Calculated properties

With effective-mass theory with HSE06 parameters, we obtain for Si doped with 4×10¹⁴ cm⁻³ Ga under +0.45% strain a rms radius of 2.45 nm.
Calculations on GaP with 1×10¹³ cm⁻³ Mg at +0.39% strain with effective-mass theory with HSE06 parameters yield a rms radius of 2.48 nm.